Simulation summary

compound; symmetry; method; V/N [Å³ per atom]
rhombohedral NaClF₂; R3̄m, No. 166; r2SCAN meta-GGA; 16.8
cubic Ti₂MgSe₄; Fd3̄m, No. 227; r2SCAN meta-GGA; 23.1
Cs2SnF6; P-3m1; HSEsol; 18.9
monoclinic VLiRb₂I₆; C2/m, No. 12; r²SCAN+rVV10; 37.3